## Zn-for-Si substitution near the interface of a-SiO2 capping a-InGaZnO4 (model 2), 1.9 Å into the amorphous SiO2 from interface 2, at a site bonded to 4 O
r²SCAN results
remark: one site in one model; shallow levels aren't counted; includes a wider rearrangement of the stack
stable defect charge at EF − EV = 0, with EV that of a-InGaZnO4: 0.00 e
equilibrium defect charge in the n-type limit, EF = EC of amorphous InGaZnO4: -2 e

## O-vacancy defect with SH added, near the a-Al2O3/a-InGaZnO4 heterointerface, 0.6 Å into the amorphous Al2O3 from interface 1
r²SCAN results
remark: one site in one model; shallow levels aren't counted; the passivant doesn't stay bonded at the defect; the defect moves or rebonds away from this site; includes a wider rearrangement of the stack; a more oxidized form may be more stable; its depth differs with its charge
stable defect charge at EF − EV = 0, with EV that of a-InGaZnO4: 5 e

## C_O defect near the interface between amorphous HfO2 and the amorphous InGaZnO4 beneath it, 6.1 Å into the amorphous InGaZnO4 from interface 1
TASK results
remark: one site in one model; shallow levels aren't counted; includes a wider rearrangement of the stack
stable defect charge at EF − EV = 0, with EV that of a-InGaZnO4: 6 e
equilibrium defect charge in the n-type limit, EF = EC of amorphous InGaZnO4: 4 e